Calculated properties

We ran PBEsol ΔSCF on r²SCAN+rVV10 geometries on a surface Ga atom (bonded to 3 O, and to N of the adsorbate; 1.3 Å below the adsorbate-free surface's top heavy atom) beside the adsorbed product of the step O-Sn(NMe2)3* + H2O → O-Sn(NMe2)2(OH)* + HNMe2 (earlier: Sn(NMe2)4 binds at O-H and loses NMe2 as HNMe2) on amorphous InGaZnO4 with 6.9 OH groups/nm² (adsorbed at a surface density of 0.86 × 10¹⁴ per cm²) (remark: its lab check passed, but had no case like this; one small patch, and a learned potential made the glass; the surface is metastable, as it has a lower form; the product may have lower forms) and found that its ΔE_B(Ga 2p3/2) relative to the substrate line is 0.36 eV.

We ran PBEsol ΔSCF on r²SCAN+rVV10 geometries on a surface Ga atom (bonded to 3 As, and to O of the adsorbate; 0.6 Å below the adsorbate-free surface's top heavy atom) beside intact adsorbed iPrOH on bare In0.5Ga0.5As(110) (coverage 0.69 per nm²) (remark: its lab check passed, but had no case like this; the alloy is an ordered stand-in) and found that its ΔE_B(Ga 2p3/2) relative to the substrate line is 0.10 eV.

We ran PBEsol ΔSCF on r²SCAN+rVV10 geometries on a surface Ga atom (bonded to 3 As, and to N of the adsorbate; 0.4 Å below the adsorbate-free surface's top heavy atom) beside the adsorbed product of the step N2H4 → NHNH2* + H* (N2H4 dissociates at a bond to H) on clean GaAs(110) slab (adsorbed at a surface density of 0.74 × 10¹⁴ per cm²) (remark: its lab check passed, but had no case like this; the product may have lower forms) and found that its ΔE_B(Ga 2p3/2) relative to the substrate line is 0.31 eV.

When a surface Ga atom (bonded to 3 N, and to O of the adsorbate; 1.9 Å below the adsorbate-free surface's top heavy atom) beside reacted O3 (split into H2NO (with NH2 from the slab, with no bond to the surface) and O2 (on Ga)) on GaN(10-10) with one NH2 adsorbed at each top-layer Ga site and one H at each top-layer N site (adsorbed at a surface density of 1.01 × 10¹⁴ per cm²) is calculated with HSE06 ΔSCF on r²SCAN+rVV10 geometries (remark: its lab check passed, but had no case like this; other products may be lower), the ΔE_B(Ga 2p3/2) relative to the substrate line is 0.20 eV.

When a surface Ga atom (bonded to 3 O, and to C of the adsorbate; 0.2 Å below the adsorbate-free surface's top heavy atom) beside reacted hexafluorobutadiene (split into F (on Ga) and C4F5 (on Ga and O)) on bare β-Ga2O3(010) (coverage 0.73 per nm²) is calculated with PBEsol ΔSCF on r²SCAN+rVV10 geometries (remark: its lab check passed, but had no case like this; the surface is metastable, as it has a lower form; other products may be lower), the ΔE_B(Ga 2p3/2) relative to the substrate line is -0.28 eV.

When a Ga atom (in C2H6GaO3; bonded to O and C, and to 2 O of the surface) of the adsorbed product of the step O-GaMe2* + O3 → O-GaMe(OOOMe)* (earlier: GaMe3 binds at O-H and loses Me as CH4) on low-cristobalite SiO2 (101) facet terminated by single silanols at 4.9/nm² (adsorbed at a surface density of 0.61 × 10¹⁴ per cm²) is calculated with r²SCAN ΔSCF on r²SCAN+rVV10 geometries (remark: not checked against measurements; the product may have lower forms), the shift in gallium 2p3/2 core-electron binding energy (ΔCEBE) from Ga bonded to 3 C in the free Ga(CH₃)₃ molecule is 0.34 eV, the initial-state part of the Ga 2p3/2 shift relative to Ga bonded to 3 C in gaseous GaMe3 is 0.69 eV and the final-state relaxation contribution to the Ga 2p3/2 XPS shift relative to Ga bonded to 3 C in the gas-phase GaMe3 molecule is -0.35 eV.

When a Ga atom (bonded to 3 C, and to N of the surface) of intact adsorbed GaMe3 on bare cubic TaN(100), distorted (coverage 0.65 per nm²) is calculated with PBEsol ΔSCF on r²SCAN+rVV10 geometries (remark: not checked against measurements; the thin slab distorts; the surface is metastable, as it has a lower form; the slab is probably too thin, so it may be 0.4 eV off), the work-function-corrected Ga 2p3/2 core-level shift relative to Ga bonded to 3 C in gaseous GaMe3 (adsorbate-free surface Φ added) is -2.12 eV.